Calculated properties

At the r²SCAN + SOC level, free holes in HgAg2GeTe2Se2 (Fmm2) (remark: The undoped crystal's own electrons and holes change the coefficient by 10 μV/K or more up to 10¹⁹ per cm³ at 300 K, up to 10²⁰ at 600 K and up to 10²⁰ at 900 K, and the second set's often at heavier doping and lower temperature too. Those values, of which some even have their sign reversed, hang on the overlap, and on giving electrons and holes the same relaxation time. r2SCAN can close a real gap. HSE06 gives these bands a gap of 0.20 eV) shows a peak relaxation-time-normalized power factor at 300 K of 15 ×10¹⁰ W/(m K² s), a peak relaxation-time-normalized power factor at 600 K of 36 ×10¹⁰ W/(m K² s) and a peak relaxation-time-normalized power factor at 900 K of 49 ×10¹⁰ W/(m K² s). At the r²SCAN + SOC level, free holes in malayaite (SnCaSiO5) shows a peak relaxation-time-normalized power factor at 300 K of 15 ×10¹⁰ W/(m K² s), a peak relaxation-time-normalized power factor at 600 K of 21 ×10¹⁰ W/(m K² s) and a peak relaxation-time-normalized power factor at 900 K of 22 ×10¹⁰ W/(m K² s).